Computed values

crystal; system; functional; remark; result
reaction Rh(EtCp)(cod)* → Rh(cod)* + (EtCp)* on Rh(111) precovered with 5.7 CO per nm²; 1.57 nm² cell, cod: 1,5-cyclooctadiene; RPBE//rev-vdW-DF2; the saddle is mainly another motion than the bond's breaking; activation energy (Ea) relative to the adsorbed reactant state 0.21 eV
reaction Ir(C2H4)2(acac)* → Ir(C2H4)(acac)* + C2H4* on Ir(111) precovered with 5.6 NH per nm²; 1.61 nm² cell, acac: acetylacetonate; RPBE//rev-vdW-DF2; "the layer has a lower arrangement that the search missed; the layer rearranges into a higher form than its reference, and a lower one may exist; the search may have missed a lower arrangement of the layer; the reactant is unbound in this method, so this means little"; activation energy (Ea) relative to the adsorbed reactant state 0.79 eV
dissociation step CN(a) → C(a) + N(a) on Mo(321) with a pre-existing adlayer of 9.0 C atoms per nm²; 1.11 nm² cell; r²SCAN+rVV10//rev-vdW-DF2; "the same calculation in rev-vdW-DF2 missed its lab check on clean surfaces' barriers; the surface itself rearranges; the search may have missed a lower arrangement of the layer; may include a further rebuilding of the surface"; "activation energy (Ea) relative to the adsorbed reactant state 1.56 eV; reverse barrier height, Eb,rev, from products at infinite separation on the surface 2.38 eV; coverage-induced shift of the transition-state energy from its clean-surface value, both relative to the gas phase 0.94 eV"
loss of one H atom from adsorbed (CH3)2NNH2 to the Ru(0001) surface, leaving CH3N(CH2)NH2* and H*, at a CH3 precoverage of 5.9 per nm²; 1.02 nm² cell; optB88-vdW//rev-vdW-DF2; the same calculation in rev-vdW-DF2 missed its lab check on clean surfaces' barriers; "activation energy (Ea) relative to the adsorbed reactant state 0.59 eV; coverage-induced shift of the transition-state energy from its clean-surface value, both relative to the gas phase 0.60 eV"
reaction Ru(EtCp)2* → Ru(cyclo[C(CHCH3)CHCHCHCH])(EtCp)* + H* on Al-terminated RuAl(100) precovered with 6.2 CH3 per nm²; 1.61 nm² cell; rev-vdW-DF2; this method missed its lab check on clean surfaces' barriers; "activation energy (Ea) relative to the adsorbed reactant state 1.74 eV; transition-state energy referenced to the vapor-phase reactant 0.96 eV"